Ca5N2SeS (Cm, No. 8)
functional: DD-RSH-CAM
calculated bandgap: 2.71 eV

U2MoWB8 (Amm2)
functional: PBEsol+SOC
remark: doubtful
highest spin magnetic moment among all atomic sites: 0.319 μB